With r2SCAN meta-GGA, we obtain for BaCu2Ga (Pmmn) a zz component of the Ba electric-field-gradient tensor in its principal axis system of -13.6 ×10²¹ V/m², a η of the EFG at Ba of 0.25, an unsigned quadrupole coupling constant (QCC) of Ba of 77.7 MHz, a highest Ba NQR frequency of 39.3 MHz, a zz component of the Cu electric-field-gradient tensor in its principal axis system of 6.28 ×10²¹ V/m² and a η of the EFG at Cu of 0.18. With r2SCAN meta-GGA, we obtain for SrAu4Ge2 (C2/m) a zz component of the Sr electric-field-gradient tensor in its principal axis system of 2.71 ×10²¹ V/m², a η of the EFG at Sr of 0.89, an unsigned quadrupole coupling constant (QCC) of Sr of 20.0 MHz, a highest Sr NQR frequency of 3.10 MHz, a zz component of the Ge electric-field-gradient tensor in its principal axis system of 6.36 ×10²¹ V/m² and a η of the EFG at Ge of 0.27. Calculations on monoclinic CuCoS$_{2}$ (P2$_{1}$/m, #11) with r2SCAN meta-GGA yield a zz component of the Cu electric-field-gradient tensor in its principal axis system of -9.80 ×10²¹ V/m², a η of the EFG at Cu of 0.07, an unsigned quadrupole coupling constant (QCC) of Cu of 52.1 MHz, a highest Cu NQR frequency of 26.1 MHz, a zz component of the Co electric-field-gradient tensor in its principal axis system of 3.47 ×10²¹ V/m² and a η of the EFG at Co of 0.03. With r2SCAN meta-GGA, we obtain for monoclinic KIn$_{5}$S$_{8}$ (C2/m, #12) a zz component of the K electric-field-gradient tensor in its principal axis system of -1.25 ×10²¹ V/m², a η of the EFG at K of 0.22, an unsigned quadrupole coupling constant (QCC) of K of 1.83 MHz and a highest K NQR frequency of 0.922 MHz. With r2SCAN meta-GGA, we obtain for tetragonal SmAlGe (I4$_{1}$md, #109) a zz component of the Al electric-field-gradient tensor in its principal axis system of -0.29 ×10²¹ V/m², a η of the EFG at Al of 0.50, an unsigned quadrupole coupling constant (QCC) of Al of 1.04 MHz, a highest Al NQR frequency of 0.299 MHz, a zz component of the Ge electric-field-gradient tensor in its principal axis system of -1.86 ×10²¹ V/m² and a η of the EFG at Ge of 0.36. With r2SCAN meta-GGA, we obtain for hexagonal TaRhGa (P6$_{3}$/mmc, #194) a zz component of the Ta electric-field-gradient tensor in its principal axis system of -6.33 ×10²¹ V/m², a η of the EFG at Ta of 0.00, an unsigned quadrupole coupling constant (QCC) of Ta of 485 MHz, a highest Ta NQR frequency of 104 MHz, a zz component of the Rh electric-field-gradient tensor in its principal axis system of 5.96 ×10²¹ V/m² and a η of the EFG at Rh of 0.00. Calculations on monoclinic Sr$_{2}$FeF$_{6}$ (P2$_{1}$/c, #14) with r²SCAN+U yield a zz component of the Sr electric-field-gradient tensor in its principal axis system of -4.11 ×10²¹ V/m², a η of the EFG at Sr of 0.59, an unsigned quadrupole coupling constant (QCC) of Sr of 30.3 MHz, a highest Sr NQR frequency of 4.90 MHz, a zz component of the Fe electric-field-gradient tensor in its principal axis system of 16.9 ×10²¹ V/m² and a η of the EFG at Fe of 0.18. With r2SCAN meta-GGA, we obtain for LaSc3(BO3)4 (C2/c) a zz component of the La electric-field-gradient tensor in its principal axis system of -6.58 ×10²¹ V/m², a η of the EFG at La of 0.52, an unsigned quadrupole coupling constant (QCC) of La of 32.8 MHz and a highest La NQR frequency of 6.83 MHz. With r2SCAN meta-GGA, we obtain for tetragonal Rh$_{2}$ZnSn (P4/mmm, #123) a zz component of the Sn electric-field-gradient tensor in its principal axis system of 0.47 ×10²¹ V/m² and a η of the EFG at Sn of 0.00. With r2SCAN meta-GGA, we obtain for tetragonal SrScIn$_{2}$ (P4/mmm, #123) a zz component of the Sr electric-field-gradient tensor in its principal axis system of -3.43 ×10²¹ V/m², a η of the EFG at Sr of 0.00, an unsigned quadrupole coupling constant (QCC) of Sr of 25.3 MHz, a highest Sr NQR frequency of 4.21 MHz, a zz component of the Sc electric-field-gradient tensor in its principal axis system of 2.21 ×10²¹ V/m² and a η of the EFG at Sc of 0.00. Calculations on tetragonal Ca$_{2}$ZrIr$_{4}$Ga$_{3}$ (P$\bar{4}$m2, #115) with r2SCAN meta-GGA yield a zz component of the Ca electric-field-gradient tensor in its principal axis system of 0.11 ×10²¹ V/m², a η of the EFG at Ca of 0.48, an unsigned quadrupole coupling constant (QCC) of Ca of 0.104 MHz, a highest Ca NQR frequency of 0.022 MHz, a zz component of the Zr electric-field-gradient tensor in its principal axis system of 4.88 ×10²¹ V/m² and a η of the EFG at Zr of 0.00. With r2SCAN meta-GGA, we obtain for hexagonal HfZr$_{5}$ (P$\bar{6}$2m, #189) a zz component of the Hf electric-field-gradient tensor in its principal axis system of 7.44 ×10²¹ V/m², a η of the EFG at Hf of 0.00, an unsigned quadrupole coupling constant (QCC) of Hf of 606 MHz and a highest Hf NQR frequency of 130 MHz.